Simulation summary

| compound | space group | system | functional | result | experiment |
|---|---|---|---|---|---|
| CaSmSi2 | Pmmn | - | DFT (r2SCAN) | density 4.38 g/cm³; states at Fermi level 0.427 per eV per atom | - |
| BaMo2P2 | I4/mmm | - | DFT-PBE | density 6.18 g/cm³; energy above competing phases 43 meV/atom; cohesive energy 4.97 eV/atom; states at Fermi level 0.65 per eV per atom | - |
| Li2ZrN2 | P-3m1 | - | DFT (r2SCAN) | density 4.38 g/cm³; energy above competing phases -114 meV/atom; cohesive energy 5.00 eV/atom | - |
| Pb2LaF7 | P1 | - | DFT (r2SCAN) | density 7.31 g/cm³; energy above competing phases 9 meV/atom | - |
| NbRuAs | F-43m | - | DFT (r2SCAN) | density 8.54 g/cm³; cohesive energy 5.80 eV/atom | - |
| Na3ErCl6 | P-3c1 | - | r2SCAN+rVV10 | density 3.01 g/cm³; energy above competing phases 6 meV/atom | - |
| RaIr2 | P6/mmm | - | DFT-PBE | density 12.37 g/cm³; cohesive energy 5.30 eV/atom; states at Fermi level 1.29 per eV per atom | - |
| Na3AsS4 | Cmc21 | - | DFT (r2SCAN) | density 2.56 g/cm³; energy above competing phases -30 meV/atom; cohesive energy 3.16 eV/atom | - |
| NiRh2Te6 | P-31m | - | DFT (r2SCAN) | density 7.79 g/cm³; energy above competing phases 14 meV/atom; cohesive energy 3.61 eV/atom; states at Fermi level 0.42 per eV per atom | - |
| Rb3PSe4 | Pnma | - | r2SCAN+rVV10 | density 3.82 g/cm³; energy above competing phases -41 meV/atom; cohesive energy 3.16 eV/atom | - |
| LaIr2P2 | P4/nmm | - | DFT (r2SCAN) | density 11.44 g/cm³; energy above competing phases 18 meV/atom; cohesive energy 6.12 eV/atom; states at Fermi level 0.36 per eV per atom | - |
| kermesite (Sb2OS2) | - | - | r2SCAN+rVV10 | density 4.83 g/cm³; energy above competing phases -5 meV/atom; cohesive energy 3.62 eV/atom | density 4.68 g/cm³ (kermesite) |
| Ca4B6O13 | I-43m | - | DFT (r2SCAN) | density 2.92 g/cm³; energy above competing phases 101 meV/atom; cohesive energy 6.47 eV/atom | - |
| HfSiS | P4/nmm | - | r2SCAN+rVV10 | density 8.01 g/cm³; energy above competing phases -104 meV/atom; cohesive energy 6.16 eV/atom; states at Fermi level 0.12 per eV per atom | - |
| RhIr2Te4Se2 | C2/m | - | DFT-PBEsol | density 9.71 g/cm³; states at Fermi level 0.37 per eV per atom | - |
| FeIn(BO3)2 | R-3 | - | r2SCAN+U | density 4.91 g/cm³; energy above competing phases 3 meV/atom | - |
| Mg2Pt2BiSb | I-42d | - | DFT (r2SCAN) | density 9.83 g/cm³; energy above competing phases 7 meV/atom; cohesive energy 3.96 eV/atom; states at Fermi level 0.47 per eV per atom | - |
| Zn2TeCl2 | I-4m2 | - | r2SCAN+rVV10 | density 4.31 g/cm³; energy above competing phases 84 meV/atom; cohesive energy 2.68 eV/atom | - |
| Sr2AlNbO6 | Fm-3m | - | DFT-PBEsol | density 5.55 g/cm³ | - |
| ZnIn2S4 | P21/m | - | r2SCAN+rVV10 | density 4.39 g/cm³; energy above competing phases 12 meV/atom; cohesive energy 3.58 eV/atom | ZnIn2S4 ((III)a layered polytype, R3m): density 4.38 g/cm³ |
| Ba3NiCu | P-6m2 | - | r2SCAN+rVV10 | density 4.59 g/cm³; cohesive energy 3.11 eV/atom | - |
| KB3Cl3 | R-3 | - | DFT (r2SCAN) | density 1.76 g/cm³; energy above competing phases 204 meV/atom; cohesive energy 4.30 eV/atom | - |
| La4Ru3Al5 | Amm2 | - | DFT (r2SCAN) | density 6.74 g/cm³; cohesive energy 4.90 eV/atom; states at Fermi level 0.596 per eV per atom | - |
| BaLa2PdO5 | P4/mbm | - | DFT (r2SCAN) | density 7.09 g/cm³; energy above competing phases -27 meV/atom; cohesive energy 6.03 eV/atom | - |
| NaLi3H4 | Cmmm | - | DFT (r2SCAN) | density 1.04 g/cm³; energy above competing phases 43 meV/atom; cohesive energy 2.27 eV/atom | - |
| Zr3Ga9H | Cm | - | DFT (r2SCAN) | density 7.11 g/cm³; cohesive energy 3.81 eV/atom; states at Fermi level 0.443 per eV per atom | - |
| ThPt | Pm-3m | - | DFT-PBE | density 14.81 g/cm³; energy above competing phases 224 meV/atom; cohesive energy 6.89 eV/atom; states at Fermi level 1.15 per eV per atom | - |
| MgAu4 | I4/m | - | DFT (r2SCAN) | density 15.52 g/cm³; energy above competing phases 5 meV/atom; cohesive energy 3.41 eV/atom; states at Fermi level 0.27 per eV per atom | - |
| ThZr3Sb | I4/mmm | without spin polarization | r2SCAN+rVV10 | density 8.13 g/cm³; cohesive energy 5.90 eV/atom; states at Fermi level 0.79 per eV per atom | - |
| SrCaZnF6 | Cmc21 | - | DFT (r2SCAN) | density 4.14 g/cm³; energy above competing phases 22 meV/atom; cohesive energy 4.85 eV/atom | - |
| LaAuSn | P63mc | - | r2SCAN+rVV10 | density 9.71 g/cm³; energy above competing phases -97 meV/atom; cohesive energy 4.80 eV/atom; states at Fermi level 0.09 per eV per atom | - |
| L21 Pd2ZrIn | - | - | DFT (r2SCAN) | density 9.76 g/cm³; energy above competing phases -28 meV/atom; cohesive energy 4.82 eV/atom; states at Fermi level 0.65 per eV per atom | - |